When β-quartz germanium dioxide (P = 8 GPa) is calculated with GGA-PBE, the electron band mass is 0.42 m0.
When Cd$_2$RbAsSe (space group I$\bar{4}$m2) is calculated with PET-OMAD-S+D3(BJ) (machine-learned potential), the mean atomic volume is 31.7 Å^3/atom.
We ran LAK on MnMg (space group Pm$\bar{3}$m) and found that its mean atomic volume is 18.2 Å^3/atom.
When VTaO$_5$ (space group P2$_1$/m) (-1% [100] uniaxial strain) is calculated with r²SCAN, the strain averaged over the two transverse directions is 0.194 %.
We ran SCAN on an ultrathin sheet of tungsten ditelluride (uniaxial strain of -3% parallel to the shortest primitive vector) and found that its total energy per atom referenced to zero strain is 10.73 meV atom⁻¹ and its uniaxial stress (tension positive) is -3.291 N/m.
When Ag$_4$FCl$_3$ (space group P4/mmm) (under biaxial strain of -0.5% in the (110) plane) is calculated with GFN1-xTB (tight binding), the harmonic mean of the directional hole effective masses is 1.049 m0, the total energy per atom referenced to zero strain is 0.359 meV atom⁻¹ and the average in-plane stress (tensile positive) is -0.590 GPa.
When an ultrathin sheet of ReTaS$_4$ is calculated with RPBE, the ionisation energy is 5.48 eV.
We ran DFT-LDA on Ga$_5$SbSe$_4$Te$_5$ (space group Cm) and found that its formation energy per atom is -0.26 eV per atom.
When CoPt2Ni (space group P3m1) (-1.5% biaxial strain in the (0001) plane) is calculated with WC, the computed energy gap is 0.00 eV.
When Ga$_2$Fe$_3$Mo$_3$C$_2$ (space group P$\bar{4}$m2) is calculated with GGA-PBE, the total magnetic moment per atom is 0.52 μB/atom.
We ran PET-OMAD-S (machine-learned potential) on InAlAsP (space group Pmm2) (-2% uniaxial strain along [100]) and found that its total energy per atom referenced to zero strain is 2.777 meV atom⁻¹ and its σ$_{uniaxial}$ (tensile > 0) is -1.847 GPa.
We ran DFT-LDA on Pb5SnS3Se3 (space group Cm) and found that its mean atomic volume is 26.0 Å^3/atom.